First-principles data

At the B3LYP-D4/C-PCM with no outer waters level, the [HfCl4(OH)2]²⁻ dianion in the aqueous phase (octahedral, S = 0) shows a highest harmonic wavenumber of 3840 cm-1.

At the B3LYP-D4/C-PCM with no outer waters level, aqueous-phase C4H4O4 (singlet, protonated at carboxyl O ×2; ligand, in any protonation state: maleate) shows a highest harmonic wavenumber of 3696 cm-1.